When a sheet of Sb3AsP3I3 is calculated with DFT-PBEsol (remark: doubtful: it includes the strain energy of another functional's geometry), the mixing energy relative to isostructural As<sub>4</sub>P<sub>3</sub>I<sub>3</sub> and Sb<sub>4</sub>P<sub>3</sub>I<sub>3</sub> sheets is 1.614 meV/atom.